Simulation summary

transition-state theory on ωB97M-V//PBE0-D3(BJ) gives the gas-phase reaction MoCpMe(CO)3 + NH3 → MoMe(NH2)(CO)3 + CpH (remark: not checked against measurements; the barrier from the reactants' complex may be much higher) a log10 of the rate per molecule in s⁻¹ under 100 Pa of the co-reactant (200 °C) of -22.1, a log10 of the rate per molecule in s⁻¹ under 100 Pa of the co-reactant (300 °C) of -17.7 and a log10 of the rate per molecule in s⁻¹ under 100 Pa of the co-reactant (400 °C) of -14.7. transition-state theory on ωB97M-V//PBE0-D3(BJ) predicts that the gas-phase reaction MoO2Br2 + SiH4 → MoO2HBr + SiH3Br (remark: not checked against measurements) has a log10 of the rate per molecule in s⁻¹ under 100 Pa of the co-reactant (200 °C) of -9.4, a log10 of the rate per molecule in s⁻¹ under 100 Pa of the co-reactant (300 °C) of -7.3 and a log10 of the rate per molecule in s⁻¹ under 100 Pa of the co-reactant (400 °C) of -5.8. transition-state theory on r2SCAN-D4//PBE0-D3(BJ) gives the gas-phase reaction Co(MeCp)(chd) + H2 → CoH(chd) + MeCpH (chd: 1,3-cyclohexadiene) (remark: not checked against measurements; the saddle lies below the separated products; the products need a change of spin; oxidative addition wasn't searched) a log10 of the rate per molecule in s⁻¹ under 100 Pa of the co-reactant (200 °C) of -16.5, a log10 of the rate per molecule in s⁻¹ under 100 Pa of the co-reactant (300 °C) of -13.0 and a log10 of the rate per molecule in s⁻¹ under 100 Pa of the co-reactant (400 °C) of -10.5. transition-state theory on r2SCAN-D4//PBE0-D3(BJ) predicts that the gas-phase reaction SeH2 + NH3 → SeH(NH2) + H2 (remark: not checked against measurements; the barrier from the reactants' complex may be much higher) has a log10 of the rate per molecule in s⁻¹ under 100 Pa of the co-reactant (200 °C) of -28.7, a log10 of the rate per molecule in s⁻¹ under 100 Pa of the co-reactant (300 °C) of -23.2 and a log10 of the rate per molecule in s⁻¹ under 100 Pa of the co-reactant (400 °C) of -19.3. transition-state theory on r2SCAN-D4//PBE0-D3(BJ) gives the gas-phase reaction SiMe4 + H2S → SiMe3(SH) + CH4 (remark: not checked against measurements; the barrier from the reactants' complex may be much higher) a log10 of the rate per molecule in s⁻¹ under 100 Pa of the co-reactant (200 °C) of -19.0, a log10 of the rate per molecule in s⁻¹ under 100 Pa of the co-reactant (300 °C) of -15.1 and a log10 of the rate per molecule in s⁻¹ under 100 Pa of the co-reactant (400 °C) of -12.4. transition-state theory on r2SCAN-D4//PBE0-D3(BJ) gives the gas-phase reaction SiH3(NSi2H6) + H2O → SiH3(OH) + disilazane (NSi2H6: disilylamido) (remark: not checked against measurements; the barrier from the reactants' complex may be much higher) a log10 of the rate per molecule in s⁻¹ under 100 Pa of the co-reactant (200 °C) of -8.1, a log10 of the rate per molecule in s⁻¹ under 100 Pa of the co-reactant (300 °C) of -6.2 and a log10 of the rate per molecule in s⁻¹ under 100 Pa of the co-reactant (400 °C) of -4.9. transition-state theory on CCSD(T)//PBE0-D3(BJ) gives the gas-phase reaction SiH2(NEt2)2 + H2O → SiH2(NEt2)(OH) + HNEt2 (remark: not checked against measurements; the barrier from the reactants' complex may be much higher) a log10 of the rate per molecule in s⁻¹ under 100 Pa of the co-reactant (200 °C) of -6.1, a log10 of the rate per molecule in s⁻¹ under 100 Pa of the co-reactant (300 °C) of -4.8 and a log10 of the rate per molecule in s⁻¹ under 100 Pa of the co-reactant (400 °C) of -3.8. transition-state theory on ωB97M(2)//PBE0-D3(BJ) gives the gas-phase reaction AsCl3 + H2O → AsCl2(OH) + HCl (remark: not checked against measurements; the barrier from the reactants' complex may be much higher) a log10 of the rate per molecule in s⁻¹ under 100 Pa of the co-reactant (200 °C) of -4.9, a log10 of the rate per molecule in s⁻¹ under 100 Pa of the co-reactant (300 °C) of -3.6 and a log10 of the rate per molecule in s⁻¹ under 100 Pa of the co-reactant (400 °C) of -2.7. transition-state theory on r2SCAN-D4//PBE0-D3(BJ) gives the gas-phase reaction Ru(MeCp)(dmpd) + H2 → Ru(dmpd)H + MeCpH (dmpd: 2,4-dimethylpentadienyl) (remark: not checked against measurements; the saddle lies below the separated products; oxidative addition wasn't searched) a log10 of the rate per molecule in s⁻¹ under 100 Pa of the co-reactant (200 °C) of -20.5, a log10 of the rate per molecule in s⁻¹ under 100 Pa of the co-reactant (300 °C) of -15.1 and a log10 of the rate per molecule in s⁻¹ under 100 Pa of the co-reactant (400 °C) of -11.4. transition-state theory on ωB97M-V predicts that the gas-phase reaction MoOCl4 + NH3 → MoOCl3(NH2) + HCl (remark: not checked against measurements; the barrier from the reactants' complex may be much higher) has a log10 of the rate per molecule in s⁻¹ under 100 Pa of the co-reactant (200 °C) of -4.9, a log10 of the rate per molecule in s⁻¹ under 100 Pa of the co-reactant (300 °C) of -3.6 and a log10 of the rate per molecule in s⁻¹ under 100 Pa of the co-reactant (400 °C) of -2.7. transition-state theory on r2SCAN-D4//PBE0-D3(BJ) predicts that the gas-phase reaction CoCp(CO)2 + H2O → Co(OH)(CO)2 + CpH (remark: not checked against measurements; the saddle lies below the separated products; a ground state's spin is unsure; the products need a change of spin; the barrier from the reactants' complex may be much higher) has a log10 of the rate per molecule in s⁻¹ under 100 Pa of the co-reactant (200 °C) of -13.7, a log10 of the rate per molecule in s⁻¹ under 100 Pa of the co-reactant (300 °C) of -10.8 and a log10 of the rate per molecule in s⁻¹ under 100 Pa of the co-reactant (400 °C) of -8.8. transition-state theory on CCSD(T)//PBE0-D3(BJ) gives the gas-phase reaction Zn(OMe)2 + H2S → Zn(OMe)(SH) + MeOH (remark: not checked against measurements; the reactants first form a complex; the barrier from the reactants' complex may be much higher) a log10 of the rate per molecule in s⁻¹ under 100 Pa of the co-reactant (200 °C) of 4.9, a log10 of the rate per molecule in s⁻¹ under 100 Pa of the co-reactant (300 °C) of 4.5 and a log10 of the rate per molecule in s⁻¹ under 100 Pa of the co-reactant (400 °C) of 4.3. transition-state theory on ωB97M-V gives the gas-phase reaction TiH4 + H2S → TiH3(SH) + H2 (remark: not checked against measurements; the reactants first form a complex; a lower saddle may have been missed; the barrier from the reactants' complex may be much higher) a log10 of the rate per molecule in s⁻¹ under 100 Pa of the co-reactant (200 °C) of 6.9, a log10 of the rate per molecule in s⁻¹ under 100 Pa of the co-reactant (300 °C) of 6.5 and a log10 of the rate per molecule in s⁻¹ under 100 Pa of the co-reactant (400 °C) of 6.2. transition-state theory on r2SCAN-D4//PBE0-D3(BJ) gives the gas-phase reaction In(OiPr)3 + H2S → In(OiPr)2(SH) + iPrOH (remark: not checked against measurements; the saddle lies below the separated products; the reactants first form a complex; the barrier from the reactants' complex may be much higher) a log10 of the rate per molecule in s⁻¹ under 100 Pa of the co-reactant (300 °C) of 6.8 and a log10 of the rate per molecule in s⁻¹ under 100 Pa of the co-reactant (400 °C) of 6.1. transition-state theory on ωB97M(2)//PBE0-D3(BJ) gives the gas-phase reaction Ge(NMe2)4 + NH3 → Ge(NH2)(NMe2)3 + HNMe2 (remark: not checked against measurements; the barrier from the reactants' complex may be much higher) a log10 of the rate per molecule in s⁻¹ under 100 Pa of the co-reactant (200 °C) of -11.7, a log10 of the rate per molecule in s⁻¹ under 100 Pa of the co-reactant (300 °C) of -9.2 and a log10 of the rate per molecule in s⁻¹ under 100 Pa of the co-reactant (400 °C) of -7.4. transition-state theory on r2SCAN-D4//PBE0-D3(BJ) predicts that the gas-phase reaction RhF3 + H2 → RhHF2 + HF (remark: not checked against measurements; oxidative addition wasn't searched) has a log10 of the rate per molecule in s⁻¹ under 100 Pa of the co-reactant (200 °C) of 1.5, a log10 of the rate per molecule in s⁻¹ under 100 Pa of the co-reactant (300 °C) of 1.9 and a log10 of the rate per molecule in s⁻¹ under 100 Pa of the co-reactant (400 °C) of 2.2. transition-state theory on ωB97M-V//PBE0-D3(BJ) predicts that the gas-phase reaction Zr(MeCp)2Me(OMe) + HF → Zr(MeCp)2MeF + MeOH (remark: not checked against measurements; the reactants first form a complex; the barrier from the reactants' complex may be much higher) has a log10 of the rate per molecule in s⁻¹ under 100 Pa of the co-reactant (200 °C) of 5.3, a log10 of the rate per molecule in s⁻¹ under 100 Pa of the co-reactant (300 °C) of 4.7 and a log10 of the rate per molecule in s⁻¹ under 100 Pa of the co-reactant (400 °C) of 4.3. transition-state theory on CCSD(T)//PBE0-D3(BJ) predicts that the gas-phase reaction WO2Br2 + H2 → WO2HBr + HBr (remark: not checked against measurements) has a log10 of the rate per molecule in s⁻¹ under 100 Pa of the co-reactant (200 °C) of -12.5, a log10 of the rate per molecule in s⁻¹ under 100 Pa of the co-reactant (300 °C) of -9.6 and a log10 of the rate per molecule in s⁻¹ under 100 Pa of the co-reactant (400 °C) of -7.5. transition-state theory on r2SCAN-D4//PBE0-D3(BJ) predicts that the gas-phase reaction NbCl5 + SiH4 → NbHCl4 + SiH3Cl (remark: not checked against measurements) has a log10 of the rate per molecule in s⁻¹ under 100 Pa of the co-reactant (200 °C) of -5.1, a log10 of the rate per molecule in s⁻¹ under 100 Pa of the co-reactant (300 °C) of -3.7 and a log10 of the rate per molecule in s⁻¹ under 100 Pa of the co-reactant (400 °C) of -2.7. transition-state theory on ωB97M-V//PBE0-D3(BJ) gives the gas-phase reaction BBr3 + H2S → BBr2(SH) + HBr (remark: not checked against measurements; the barrier from the reactants' complex may be much higher) a log10 of the rate per molecule in s⁻¹ under 100 Pa of the co-reactant (200 °C) of -5.6, a log10 of the rate per molecule in s⁻¹ under 100 Pa of the co-reactant (300 °C) of -4.1 and a log10 of the rate per molecule in s⁻¹ under 100 Pa of the co-reactant (400 °C) of -3.0. transition-state theory on r2SCAN-D4//PBE0-D3(BJ) predicts that the gas-phase reaction Zn(OEt)2 + H2O → Zn(OH)(OEt) + EtOH (remark: not checked against measurements; the saddle lies below the separated products; the reactants first form a complex; the barrier from the reactants' complex may be much higher) has a log10 of the rate per molecule in s⁻¹ under 100 Pa of the co-reactant (200 °C) of 5.3, a log10 of the rate per molecule in s⁻¹ under 100 Pa of the co-reactant (300 °C) of 4.7 and a log10 of the rate per molecule in s⁻¹ under 100 Pa of the co-reactant (400 °C) of 4.4. transition-state theory on r2SCAN-D4//PBE0-D3(BJ) predicts that the gas-phase reaction TaH5 + H2O → TaH4(OH) + H2 (remark: not checked against measurements; the reactants first form a complex; the barrier from the reactants' complex may be much higher; at the collision or kT/h limit) has a log10 of the rate per molecule in s⁻¹ under 100 Pa of the co-reactant (200 °C) of 7.0, a log10 of the rate per molecule in s⁻¹ under 100 Pa of the co-reactant (300 °C) of 6.9 and a log10 of the rate per molecule in s⁻¹ under 100 Pa of the co-reactant (400 °C) of 6.9. transition-state theory on ωB97M(2)//PBE0-D3(BJ) predicts that the gas-phase reaction WO2Cl2 + HF → WO2FCl + HCl (remark: not checked against measurements; the barrier from the reactants' complex may be much higher) has a log10 of the rate per molecule in s⁻¹ under 100 Pa of the co-reactant (200 °C) of -2.0, a log10 of the rate per molecule in s⁻¹ under 100 Pa of the co-reactant (300 °C) of -1.2 and a log10 of the rate per molecule in s⁻¹ under 100 Pa of the co-reactant (400 °C) of -0.6. transition-state theory on PBE0-D3(BJ) gives the gas-phase reaction SiMe3(OMe) + NH3 → SiMe3(NH2) + MeOH (remark: not checked against measurements; the barrier from the reactants' complex may be much higher) a log10 of the rate per molecule in s⁻¹ under 100 Pa of the co-reactant (200 °C) of -12.8, a log10 of the rate per molecule in s⁻¹ under 100 Pa of the co-reactant (300 °C) of -10.2 and a log10 of the rate per molecule in s⁻¹ under 100 Pa of the co-reactant (400 °C) of -8.3.